First-principles data

B1 PbS; DFT-PBEsol (remark: doubtful: it includes the strain energy of another functional's geometry); formation energy: -0.54 eV/atom; vs experimental value: formation enthalpy -100.4 kJ/mol (298 K)
MgSn3O4 in P2_1/m; DFT-PBEsol; formation energy: -1.63 eV/atom
Zn2SiGeN4 in Pc; DFT-PBEsol (remark: doubtful: it includes the strain energy of another functional's geometry); formation energy: -0.62 eV/atom
CaMg9FeCo in P-6m2; MACE-MPA-0 (machine-learned potential); formation energy: 0.11 eV/atom
Hf2N2O in C2/m; DFT-PBEsol; formation energy: -2.23 eV/atom
ordered HfS0.5Se1.5 in P-3m1, atomically thin sheet, thickness 1 layer; PET-OMat-S+D3(BJ) (machine-learned potential); formation energy: -1.33 eV/atom
ordered PtS1.4Se0.6 in P3m1; DFT (LDA); formation energy: -0.50 eV/atom
YSc5N6 in C2/m; DFT (LDA) (remark: doubtful: it includes the strain energy of another functional's geometry); formation energy: -2.31 eV/atom
ordered Ta0.5Nb0.5P in Cm; PET-OMat-S (machine-learned potential); formation energy: -0.95 eV/atom
RbLaCl4 in R-3m; PET-OMAD-S (machine-learned potential); formation energy: -2.06 eV/atom
Zn2NCl in Pna2_1; DFT-PBEsol; formation energy: -0.53 eV/atom
WSnTeSe3 in C2/m; PET-OMAD-S (machine-learned potential); formation energy: -0.21 eV/atom
Ga2Te5 in I4/m; DFT-PBE (remark: doubtful: it includes the strain energy of another functional's geometry); formation energy: -0.22 eV/atom
Ti3Co2Si3 in Cmcm; DFT-PBE; formation energy: -0.77 eV/atom
PbCaZrTiO6 in I-4; DFT (LDA); formation energy: -3.26 eV/atom
IrNiSi2 in Pmm2; DFT-PBEsol (remark: doubtful: it includes the strain energy of another functional's geometry); formation energy: -0.55 eV/atom
Ga4GeS8 in C2/m; SevenNet-l3i5 (machine-learned potential); formation energy: -0.47 eV/atom
Sc5Ga3O12 in R3; DFT-PBE; formation energy: -2.84 eV/atom
Ti2Cl3I2Br in Pm; PBE+D2 (remark: doubtful: it includes the strain energy of another functional's geometry); formation energy: -1.46 eV/atom
Na2MgSiO4 in Pc; MACE-MPA-0 (machine-learned potential); formation energy: -2.60 eV/atom
ZrTi2N3 in I4/mmm; PET-MAD-S 1.6 (machine-learned potential); formation energy: -1.93 eV/atom
ordered SnS0.5Se1.5 in P2_1/m, atomically thin sheet, thickness 1 layer; PET-OMat-S+D3(BJ) (machine-learned potential); formation energy: -0.33 eV/atom
SnSi2CGe2 in Imm2; DFT-PBE (remark: doubtful: it includes the strain energy of another functional's geometry); formation energy: 0.38 eV/atom
MgLu2 in R32; PET-MAD-S 1.6 (machine-learned potential); formation energy: 0.04 eV/atom